Simulation summary

formula & symmetry & system & method & remark & result \\
\hline
the gas-phase reaction LaCl3 → LaCl2 + Cl & - & - & PBE0-D3(BJ) & - & reactant La-Cl distance to the leaving group 2.573 Å; cumulative Wiberg-Mayer bond order of the leaving ligand to the remaining fragment 1.01; inverse compliance constant of the breaking bond 160 N/m; net Bader charge on the leaving group in the reactant -0.70 e; vertical electronic dissociation energy (unrelaxed fragments) 517 kJ/mol \\
Rh & Fm-3m & randomly placed interstitial O atoms, 5.8 per 100 lattice sites, atoms at rest, averaged over directions & LDA + Kubo-Greenwood on PBEsol geometries & not checked against measurements & electrical resistivity in the T → 0 limit 22.1 μΩ·cm; concentration-normalised residual resistivity of the defects 3.8 μΩ cm per % of sites \\